MgxZn1−xSe (x = 0.104) (space group P6_3mc, no. 186), substitutionally disordered alloy / HSE / computed band gap: 2.61 eV
Ba2V0.25Fe0.75O4 (space group P2_1/c, no. 14), substitutionally disordered alloy / HSE / computed band gap: 1.82 eV
LaTi0.5Ga0.5O3 (space group Pnma), random alloy / HSE / computed band gap: 2.14 eV
Cd0.75Fe0.25Se (space group P63mc), random alloy / HSE / computed band gap: 1.91 eV